Calculations on ZrIr [Pm-3m] with DFT (LDA) yield an Ir spin magnetic moment ms of 0.00 Bohr magnetons.
Calculations on HoIr [Pm-3m, cubic] with r²SCANh (remark: 4f moments left out) yield an Ir spin magnetic moment ms of 0.33 Bohr magnetons.
With vdW-DF-cx, we obtain for IrO2 [P42/mnm] an Ir spin magnetic moment ms of 0.00 Bohr magnetons.
Calculations on CsCl-type YIr with r²SCAN0 yield an Ir spin magnetic moment ms of 0.49 Bohr magnetons.